Calculated properties

Hf2 N1 Ta1 Ti1 [P4/mmm, No. 123]
functional: DFT-HSE06
average DOS within approximately ±0.2 eV of the Fermi level: 0.404 states/eV per atom

Cu2SiO4 [I-42d]
functional: MACE-MPA-0 (machine-learned potential)
average volume per atom: 12 Å^3/atom